crystal	space group	method	result
ordered Ba1.5Ca0.5Ge	Ibam	r²SCAN	formation energy -0.64 eV/atom
Sb2Si3O9	P63/m	r²SCAN+rVV10	bulk modulus 51 GPa
K3CuMg2F9	C2/m	r²SCAN	energy above hull 17 meV/atom; cohesive energy 4.35 eV/atom; density 3.47 g/cm³
K4U3NbO12	Im-3m	HSE06	calculated band gap 3.61 eV
Sr2Pt4AlSi3	P-4m2	r²SCAN	absorption of a small sphere in water (400 to 700 nm) 28 μm²/μm³; absorption of a small sphere in water (700 to 1350 nm) 5.5 μm²/μm³
C16H10BrN4O3Re	P-1	r²SCAN+rVV10	electrons per atom (filled shells, N 2p) 3.2; band centre from the valence band top (filled shells, N 2p) -5.76 eV; electrons per atom (filled shells, H 1s) 0.7; band centre from the valence band top (filled shells, H 1s) -6.52 eV; electrons per atom (filled shells, Br 4p) 5.6; band centre from the valence band top (filled shells, Br 4p) -1.41 eV
Ba4FeGa2S6F4	Pnma	r²SCAN	effective density of valence states at 300 K 1.2e+21 per cm³; distance to the next valence band of its spin 0.00 eV; distance to the valence top of the other spin 0.93 eV
Ta2VS6	Cm	r²SCAN+rVV10	cohesive energy with spin-orbit coupling 5.50 eV/atom
SnCO3	Pnma	HSE06	calculated least direct gap 5.13 eV; calculated band gap with spin-orbit coupling 4.76 eV; calculated least direct gap with spin-orbit coupling 5.08 eV
Ag2TaSe4	P-42m	r²SCAN+rVV10	plasma frequency 2.06 eV; rms Fermi velocity 2.41 ×10⁵ m/s; resistivity times mean free path 29.9 ×10⁻¹⁶ Ω m²; lowest plasma frequency 2.05 eV; highest plasma frequency 2.07 eV; resistivity times mean free path along best axis 27.0 ×10⁻¹⁶ Ω m²
CdP15	P-1	r²SCAN+rVV10	resistivity times mean free path along worst axis 112 ×10⁻¹⁶ Ω m²
C10H8N4O3S	P21	r²SCAN	r2SCAN gap without the coupling 3.48 eV